Computed values

At the ωB97M-V//ωB97X-D3(BJ) level, gaseous CI4 (name: tetraiodomethane) shows a I 5p share of the extra electron's orbital in the relaxed anion of 65 %, a C 2s share of the extra electron's orbital in the relaxed anion of 30 %, a share of the extra electron's orbital in the relaxed anion that lies outside the free atoms' occupied shells of 4 % and a root-mean-square radius of the extra electron's orbital in the relaxed anion of 2.7 Å.
At the ωB97M-V//ωB97X-D3(BJ) level, gaseous SiClBrI2 (name: bromochlorodiiodosilane) shows a I 5p share of the extra electron's orbital in the relaxed anion of 47 %, a Si 3s share of the extra electron's orbital in the relaxed anion of 28 %, a Si 3p share of the extra electron's orbital in the relaxed anion of 12 %, a Br 4p share of the extra electron's orbital in the relaxed anion of 5 % and a root-mean-square radius of the extra electron's orbital in the relaxed anion of 2.6 Å.
At the ωB97M-V//ωB97X-D3(BJ) level, gaseous GeCl2I (name: dichloroiodogermyl radical) shows a I 5p share of the extra electron's orbital in the relaxed anion of 34 %, a Cl 3p share of the extra electron's orbital in the relaxed anion of 23 %, a Ge 4s share of the extra electron's orbital in the relaxed anion of 21 %, a Ge 4p share of the extra electron's orbital in the relaxed anion of 20 % and a root-mean-square radius of the extra electron's orbital in the relaxed anion of 2.3 Å.
At the ωB97M-V//ωB97X-D3(BJ) level, gaseous AuI2 (name: gold diiodide) shows a I 5p share of the extra electron's orbital in the relaxed anion of 79 %, a Au 5d share of the extra electron's orbital in the relaxed anion of 21 % and a root-mean-square radius of the extra electron's orbital in the relaxed anion of 2.7 Å.
At the ωB97M-V//ωB97X-D3(BJ) level, gaseous GaI2 (name: gallium diiodide) shows a I 5p share of the extra electron's orbital in the relaxed anion of 54 %, a Ga 4s share of the extra electron's orbital in the relaxed anion of 30 %, a Ga 4p share of the extra electron's orbital in the relaxed anion of 13 % and a root-mean-square radius of the extra electron's orbital in the relaxed anion of 2.5 Å.
At the ωB97M-V//ωB97X-D3(BJ) level, gaseous CF3CH2I (name: 1,1,1-trifluoro-2-iodoethane) shows a I 5p share of the extra electron's orbital in the relaxed anion of 75 %, a C 2p share of the extra electron's orbital in the relaxed anion of 19 % and a root-mean-square radius of the extra electron's orbital in the relaxed anion of 2.0 Å.
At the ωB97M-V//ωB97X-D3(BJ) level, gaseous GeBrI3 (name: bromotriiodogermane) shows a I 5p share of the extra electron's orbital in the relaxed anion of 59 %, a Ge 4s share of the extra electron's orbital in the relaxed anion of 29 %, a Br 4p share of the extra electron's orbital in the relaxed anion of 8 % and a root-mean-square radius of the extra electron's orbital in the relaxed anion of 2.9 Å.
At the ωB97M-V//ωB97X-D3(BJ) level, gaseous AsOI2 (name: diiodooxoarsenic) shows a I 5p share of the extra electron's orbital in the relaxed anion of 48 %, a O 2p share of the extra electron's orbital in the relaxed anion of 30 %, a As 4p share of the extra electron's orbital in the relaxed anion of 11 %, a As 4s share of the extra electron's orbital in the relaxed anion of 10 % and a root-mean-square radius of the extra electron's orbital in the relaxed anion of 2.4 Å.
At the ωB97M-V//ωB97X-D3(BJ) level, gaseous GeF3I (name: trifluoroiodogermane) shows a I 5p share of the extra electron's orbital in the relaxed anion of 39 %, a Ge 4s share of the extra electron's orbital in the relaxed anion of 32 %, a F 2p share of the extra electron's orbital in the relaxed anion of 15 %, a Ge 4p share of the extra electron's orbital in the relaxed anion of 9 % and a root-mean-square radius of the extra electron's orbital in the relaxed anion of 2.2 Å.
At the ωB97M-V//ωB97X-D3(BJ) level, gaseous SnI3 (name: tin triiodide) shows a I 5p share of the extra electron's orbital in the relaxed anion of 55 %, a Sn 5s share of the extra electron's orbital in the relaxed anion of 22 %, a Sn 5p share of the extra electron's orbital in the relaxed anion of 21 % and a root-mean-square radius of the extra electron's orbital in the relaxed anion of 2.6 Å.
At the ωB97M-V//ωB97X-D3(BJ) level, gaseous SnBrI2 (name: bromodiiodotin) shows a I 5p share of the extra electron's orbital in the relaxed anion of 42 %, a Sn 5s share of the extra electron's orbital in the relaxed anion of 23 %, a Sn 5p share of the extra electron's orbital in the relaxed anion of 21 %, a Br 4p share of the extra electron's orbital in the relaxed anion of 13 % and a root-mean-square radius of the extra electron's orbital in the relaxed anion of 2.6 Å.
At the ωB97M-V//ωB97X-D3(BJ) level, gaseous CF2ClI (name: chlorodifluoroiodomethane) shows a I 5p share of the extra electron's orbital in the relaxed anion of 53 %, a C 2p share of the extra electron's orbital in the relaxed anion of 15 %, a C 2s share of the extra electron's orbital in the relaxed anion of 14 %, a Cl 3p share of the extra electron's orbital in the relaxed anion of 7 %, a F 2p share of the extra electron's orbital in the relaxed anion of 6 % and a share of the extra electron's orbital in the relaxed anion that lies outside the free atoms' occupied shells of 5 %.
At the ωB97M-V//ωB97X-D3(BJ) level, gaseous SiI3 (name: triiodosilyl radical) shows a I 5p share of the extra electron's orbital in the relaxed anion of 50 %, a Si 3p share of the extra electron's orbital in the relaxed anion of 25 %, a Si 3s share of the extra electron's orbital in the relaxed anion of 23 % and a root-mean-square radius of the extra electron's orbital in the relaxed anion of 2.4 Å.